trigonal MoAl2Ba3O9 (P-3m1), at a pressure of 2 GPa by PET-OMAD-S (machine-learned potential) -> lowest Γ-point phonon frequency excluding acoustic modes (imaginary reported as negative) 112.0 1/cm